## Pd6/Ir(111), lowest form found, unreacted with the surface
RPBE results
remark: the same calculation in r2SCAN+rVV10 missed its lab check; a larger cell may hold a lower, longer shape; this method wrongly makes the bulk metal magnetic
E/atom above the bulk metal: -0.03 eV

## amorphous In<sub>2</sub>O<sub>3</sub> (a-In<sub>2</sub>O<sub>3</sub>), In atom (neighbours O at 2.01, 2.10, 2.15, 2.22 and 2.51 Å; nearest metal In at 3.15 Å; 2.44 Å from the defect) at an O vacancy (charge +2; the missing O was bonded to 3 In; nearest metals In at 2.1 Å, In at 2.2 Å, In at 2.4 Å, In at 2.8 Å and In at 3.3 Å)
DFT (r2SCAN) results
remark: not checked against measurements; a learned potential made the glass; without the cell's charged background, about 0.2 eV higher per unit of positive charge; with the core hole its sign may differ
initial-state In 1s core-level shift (CLS) from the mean In binding energy in the defect-free film: 0.66 eV
ΔE<sub>B</sub>(In 1s, initial state) with respect to the same site in the defect-free cell: 0.69 eV

## 4H-SiC, silicon–carbon divacancy (V<sub>Si</sub>–V<sub>C</sub>), in its lowest form at each charge
DFT (r2SCAN) results
remark: not checked against measurements
relaxation volume in charge state -1 with the Fermi level at the valence band maximum: -0.3 Å3
relaxation volume (charge state -1, electron reservoir at the CBM): -0.7 Å3
gradient of formation energy against tensile biaxial strain, (001) plane, charge -1, p-type limit (E<sub>F</sub> at VBM): 83 meV/%
dE_f/dε for uniaxial stress ∥ [100] (ε > 0 in tension, q = -1, E<sub>F</sub> = E<sub>VBM</sub>, min. over orientations): -15 meV/%
formation energy change per unit tensile strain under [100] uniaxial stress, highest value over orientations, q = -1, E<sub>F</sub> at the valence band maximum: 58 meV/%

## α-cristobalite SiO<sub>2</sub>(101) with 4.9 NH<sub>2</sub> per 100 Å², etch step (*O)3SiF + HCl(g) → (*O)2SiClF + *OH (HCl breaking the Si-O back bond), 1.63 nm² cell
HSE06-D3(BJ)//r2SCAN+rVV10 results
remark: not checked against measurements; a proton is already shared or passed in the adsorbed state; the surface is metastable, as it has a lower form
adsorption energy E<sub>ads</sub> before reaction (negative = exothermic): -0.72 eV